DFT results

Zr₃Si₄C₇ in R3m, rhombohedral was studied in DFT-HSE06, where its calculated smallest direct gap equals 1.524 eV.

PbI2 in Pnma was studied in MGGAC, where its calculated smallest direct gap equals 3.112 eV. Experiment gives PbI2 (P-3m1) a band gap of 2.3 eV.

Within DFT (LDA), scheelite-type BaWO4 in I41/a is found to have a calculated smallest direct gap of 4.668 eV.

Within DFT-PBEsol, CsKTeSe in P3m1, trigonal (-1.2% uniaxial strain along [11-20]) is found to have a calculated smallest direct gap of 0.911 eV.

Within HSE06+D3, C₇H₃ClN₂O₂ in P-1, triclinic (-1.6% uniaxial strain along [010]) is found to have a calculated smallest direct gap of 3.953 eV.

C₄H₃BrN₂ in P2₁/c, monoclinic was studied in ωB97X, where its calculated smallest direct gap equals 9.368 eV.

Be2SnPbAs4 in I-4 (at 3 GPa) was studied in DFT-HSE06, where its calculated smallest direct gap equals 0.872 eV.

Ca₂Ag₂ZrSe₄S in Cm, monoclinic was studied in DFT-HSE06, where its calculated smallest direct gap equals 1.265 eV.

Within mBJ, YScCu2O4 in P-3m1 (-3.6% biaxial strain in the (0001) plane) is found to have a calculated smallest direct gap of 2.526 eV.

HfPt2Se6 in C2/m was studied in HSEsol, where its calculated smallest direct gap equals 1.535 eV.

MgIn₂Se₂Te₂ in C2, monoclinic (-3.6% biaxial strain in the (001) plane, other dimensions held) was studied in DD-r2SCANH, where its calculated smallest direct gap equals 2.177 eV.

Within LMBJ, MgCdZn₄O₆ in P3, trigonal (+3% biaxial strain in the (0001) plane) is found to have a calculated smallest direct gap of 2.867 eV.